DFT results

Al2BNP2 (space group Cm)
functional: MACE-MPA-0 (machine-learned potential)
atomic volume: 14 Å³ per atom

YAu5 (space group P-62m)
functional: HSE06
atomic volume: 19 Å³ per atom

Sc2AlN3 (space group I4/mmm)
functional: PET-MAD-S 1.6 (machine-learned potential)
atomic volume: 10 Å³ per atom

Pt2CuAl (space group I4/mmm)
functional: PET-OMAD-S (machine-learned potential)
atomic volume: 14 Å³ per atom